First-principles data

crystal, space group, system, functional, remark, result
Cu4TeSe5, Pmmn, "Sb substituting for Se (next to 4 Cu), 1 in 20", r2SCAN, -, lattice constant a 7.677 Å; lattice constant b 8.335 Å; lattice constant c 6.614 Å; mean distance from the doped site to its 4 nearest neighbours 2.567 Å; change in volume per atom 0.937 %
Ti3Ta2Al2C3, No. 160, "neutral vacancy on the titanium sublattice (site 2 of 3), supercell size: 40 atoms", r2SCAN, -, density of states within about 0.4 eV of the Fermi level 0.335 states/eV per atom
Sr2Mg6Zn3 (10-10), No. 189, 22.1 Å thick film, PBEsol, -, calculated band gap 0.00 eV
CsRb4Br5 (001), No. 139, 17.3 Å thick film, PBEsol, -, ionization potential 5.83 eV
HfFe4Al8, No. 139, "manganese substituting for iron, doped with 25% manganese", HSE06, -, density of states within about 0.4 eV of the Fermi level 0.317 states/eV per atom; spin polarisation near the Fermi level -21.71 %; net spin moment of the cell 9.549 μB; largest spin moment on one atom 3.413 μB
Sr2CaAu2, P4/mbm, "Cd substituting for Ca, 1 in 6", r2SCAN, -, lattice constant a 8.228 Å; lattice constant c 4.448 Å; mean distance from the doped site to its 4 nearest neighbours 3.286 Å; change in volume per atom -1.576 %
ZrICl, No. 12, "nanosheet, 1-layer-thick film", PET-OMAD-S+D3(BJ) (machine-learned potential), -, formation energy -1.44 eV per atom
delafossite YCuO2, R-3m, "La substituting for Y, 1 in 7", PBEsol, -, substitution energy 0.55 eV
BaMn2Ge2 (100), No. 139, 4.0 Å thick film, PBEsol, -, mean distance to the nearest neighbour 2.555 Å; distance between the film's outermost nuclei 2.265 Å; shortest distance between two atoms 2.384 Å
MgZnCd4S2Se4, No. 8, -, PET-OMAD-S (machine-learned potential), -, volume 25.6 Å³ per atom
Ir3Ni, Pmmm, "(110) surface, 4.4 Å film", HSE06, -, work function 5.40 eV
vacancy-ordered double perovskite Rb2TiBr6, -, -, PBEsol, -, bulk modulus 14 GPa
A15 V3Pd, -, "cobalt substituting for vanadium, 1-in-24 replacement", PBEsol, -, density of states within about 0.4 eV of the Fermi level 1.300 states/eV per atom
La2Au7Al3, No. 10, -, LDA, -, density of states within about 0.4 eV of the Fermi level 0.469 states/eV per atom
ZrCuSi2, P4/nmm, "Li substituting for Cu, 1 in 8", optB88-vdW, doubtful: it includes the strain energy of another functional's geometry, substitution energy -0.05 eV
Li4CuCl5, R3m, "neutral Cl vacancy (site 4 of 5), 40-atom cell", HSE06, -, calculated gap between filled and empty levels 1.146 eV; net spin moment of the cell 1 μB; largest spin moment on one atom 0.040 μB
Ti2ZnAl, P4/mmm, "neutral Al vacancy, 32-atom cell, from the pure elements", SevenNet-l3i5 (machine-learned potential), -, formation energy 2.56 eV
HfZrPtSe6, Cm, "sheet, 1 layer", r2SCAN+rVV10, -, cleavage energy 0.32 J/m²
TiRuRhAl, F-43m, "Zn substituting for Al, 1 in 8", HSE06, -, density of states within about 0.4 eV of the Fermi level 0.177 states/eV per atom
As2O3, No. 5, "nanosheet, 4-layer", r2SCAN+rVV10, -, ionization potential 6.12 eV
RhCu3Al6, P3m1, "Ga substituting for Al (site 1 of 6), 1 in 18", r2SCAN, -, substitution energy 0.26 eV
Mo2SSeTe2, No. 8, "nanosheet, 4-layer", HSE06+D3, -, calculated smallest direct gap 1.275 eV
PdCu5, Cmmm, "Zn substituting for Pd, 25% Zn", MGGAC, -, density of states within about 0.4 eV of the Fermi level 0.280 states/eV per atom
Co2PtCu2 (110), No. 71, 4.2 Å thick film, r2SCAN, -, mean distance to the nearest neighbour 2.456 Å; distance between the film's outermost nuclei 2.209 Å; shortest distance between two atoms 2.347 Å
HfTiMn4, No. 216, "neutral hafnium antisite on the titanium site, supercell size: 24 atoms", optB88-vdW, -, density of states within about 0.4 eV of the Fermi level 1.257 states/eV per atom; spin polarisation near the Fermi level 24.63 %; net spin moment of the cell 10.83 μB; largest spin moment on one atom 0.797 μB
Sr2PdCu3Sn4, No. 115, "neutral vacancy on the copper sublattice (4-fold site), 30-atom cell, μi = μi(pure element)", r2SCAN, -, formation energy 0.50 eV
Zr2GaC, No. 160, -, vdW-DF3-opt1, doubtful: it includes the strain energy of another functional's geometry, formation energy -0.79 eV per atom
InGa2Al5N8, No. 25, "neutral vacancy on the aluminum sublattice (site 3 of 4), supercell size: 32 atoms", LDA, -, calculated widest gap near the Fermi level 2.445 eV; calculated gap between filled and empty levels 0.000 eV
Mo5RuPtAl, Pmm2, "Ni substituting for Pt, 1 in 4", SCAN+rVV10, -, density of states within about 0.4 eV of the Fermi level 0.584 states/eV per atom
NpCu2Ge2 (100), No. 139, 6.0 Å thick film, LDA, -, density of states within about 0.2 eV of the Fermi level 2.289 states/eV per atom; spin polarisation near the Fermi level 78.68 %; largest spin moment on one atom 3.865 μB
CoCuIn2, No. 123, "zinc substituting for copper, 1-in-8 replacement", r2SCAN+rVV10, -, substitution energy 0.38 eV
BaAuIn3, No. 107, "neutral gold antisite on the indium site (5-fold site), supercell size: 25 atoms", r2SCAN+SOC, -, density of states within about 0.4 eV of the Fermi level 0.432 states/eV per atom